First-principles data

Compound	System	Functional	Remark	Result
m-HfO₂ (010) slab in vacuum (P21/c, 6 cation layers)	1 HCl adsorbed on each surface per 26 Å² cell	r2SCAN on r2SCAN+rVV10 geometries	not checked against measurements; sensitive to the arrangement of H	magnitude of the vacuum potential step across the slab 0.00 eV
a free-standing (100) film of 6 cation layers cut from rutile (P42/mnm) TiO2	2×2 cell, with 3 HF taken up on each face per 54 Å² cell	r2SCAN+rVV10	not checked against measurements; sensitive to the arrangement of H	magnitude of the vacuum potential step across the slab 0.01 eV; ionisation energy change ΔIE from the bare film (bulk band-edge reference, two-face average) -0.05 eV
m-ZrO₂ (001) slab in vacuum (P21/c, 6 cation layers)	1 HCl adsorbed on each surface per 27 Å² cell	r2SCAN+rVV10	not checked against measurements; sensitive to the arrangement of H	magnitude of the vacuum potential step across the slab 0.04 eV; ionisation energy change ΔIE from the bare film (bulk band-edge reference, two-face average) 0.02 eV
m-Hf₀.₅Zr₀.₅O₂ (001) slab in vacuum (P21/c, 6 cation layers)	hafnium and zirconium occupying alternate planes, 2 HCl added to each face of the 27 Å² cell	PBEsol on r2SCAN+rVV10 geometries	not checked against measurements; sensitive to the arrangement of H	magnitude of the vacuum potential step across the slab 0.15 eV
free-standing (011̄2)-cut membrane of corundum-structured Al₂O₃ (R3̄c) comprising 8 cationic layers	indices for (a, b, c) = (4.8, 4.8, 13.0) Å, 1 HCl(ads) per 24 Å² on each side	PBEsol on r2SCAN+rVV10 geometries	not checked against measurements; sensitive to the arrangement of H	magnitude of the vacuum potential step across the slab 0.00 eV
unsupported (112̄0) nanosheet of 10 cation layers taken from the wurtzite polymorph of ZnO (P6_3mc)	1 HCl adsorbed on each surface per 29 Å² cell	PBEsol on r2SCAN+rVV10 geometries	not checked against measurements; sensitive to the arrangement of H	magnitude of the vacuum potential step across the slab 0.00 eV
unsupported (101̄0) nanosheet of 6 cation layers taken from the wurtzite polymorph of GaN (P6_3mc)	2×1 slab, coverage of 3 H₂O per 33 Å² on each face	r2SCAN on r2SCAN+rVV10 geometries	not checked against measurements; some molecules are loosely bound and turn easily; sensitive to the arrangement of H	magnitude of the vacuum potential step across the slab 0.00 eV
unsupported slab model of β-Ga₂O₃(001) built from 6 cation layers of the C2/m crystal	indexing cell 12.2 × 3.0 × 5.8 Å, surface cell 2×1, H₂O coverage per face: 4 per 37 Å²	r2SCAN on r2SCAN+rVV10 geometries	not checked against measurements; some molecules are loosely bound and turn easily; sensitive to the arrangement of H	magnitude of the vacuum potential step across the slab 0.00 eV